Q: What does PBEsol give for ZrNbRe2 (P4/mmm) (+3.38% shear strain between [100] and [001])?
A: The near-Fermi-level density of states (DOS, window half-width ≈ 0.2 eV) is 0.594 states/eV per atom, the mean magnitude of the group velocity on the Fermi surface is 5.410 10⁵ m/s, the strain energy is 5.799 meV/atom and the shear stress is 3.377 GPa.

Q: What does r2SCAN+D3(BJ) give for TiHf4S6Se4 (P3m1) (-0.5% uniaxial strain along [1-100])?
A: The volume is 23 Å³ per atom.

Task: estimate the rMS-RPBEl result for ReMoS3Te (P3m1).
Answer: near-Fermi-level density of states (DOS, window half-width ≈ 0.2 eV) 0.391 states/eV per atom

Task: estimate the PET-OMAD-S (machine-learned potential) result for AlGa2P2N (Cm).
Answer: Debye temperature (elastic) 480.5 K

Q: What does RS-DDH give for Na2SnF6 (P-31m)?
A: The calculated energy band gap is 11.2 eV.

Task: estimate the MACE-MPA-0 (machine-learned potential) result for CdGa4Bi4Te (R3m).
Answer: volume 33 Å³ per atom

Q: What does PBEsol give for Mg6Ni3RhCo2 (Immm) (+1% biaxial strain in the (001) plane) (remark: without LO-TO splitting)?
A: The highest phonon wavenumber at q = 0 (without LO–TO splitting) is 336 cm-1.

Task: estimate the HSE06 result for GaPt5P (P4/mmm) (-1.5% uniaxial strain along [110]).
Answer: softest optical mode frequency at q = 0 (negative if unstable) 60.05 cm-1

Q: What does r2SCAN+SOC give for Mn2NbHf (P4/mmm)?
A: The calculated energy band gap is 0.0 eV.

Task: estimate the r2SCAN+rVV10+SOC result for Ti3C2N (I4/mmm) (on the lattice of Zr3C2N).
Answer: near-Fermi-level density of states (DOS, window half-width ≈ 0.2 eV) 0.346 states/eV per atom

Task: estimate the r2SCAN result for BaHBrCl (Pm) (at 2 GPa).
Answer: softest optical mode frequency at q = 0 (negative if unstable) 50.29 cm-1

Q: What does HSE06 give for Rh2Mo (Cmcm)?
A: The formation energy from the elements is -0.3 eV per atom.

Task: estimate the LDA result for HgTeSeS (C2/m) (remark: doubtful: it includes the strain energy of another functional's geometry).
Answer: ΔH_mix relative to HgTeSe2 (C2/m) and HgTeS2 (C2/m) 4.512 meV/atom

Task: estimate the r2SCAN result for AuLiF4 (C2/m) (remark: doubtful: two programs disagree under PBEsol).
Answer: c 3.481 Å

Task: estimate the r2SCAN result for CoNi2Ge3 (P4/mmm).
Answer: softest optical mode frequency at q = 0 (negative if unstable) 56.09 cm-1

Task: estimate the HSE06 result for MnFrCl3 (P6_3/mmc) (remark: not the ground state).
Answer: formation energy from the elements -1.9 eV per atom